* In5AsP3Sb [P1]: r2SCAN average distance from P to its 4 nearest neighbors 2.572 angstrom
* Al<sub>3</sub>AgAsPTe<sub>2</sub> [I2<sub>1</sub>2<sub>1</sub>2<sub>1</sub>, no. 24]: HSE06 average distance from P to its 4 nearest neighbors 2.412 angstrom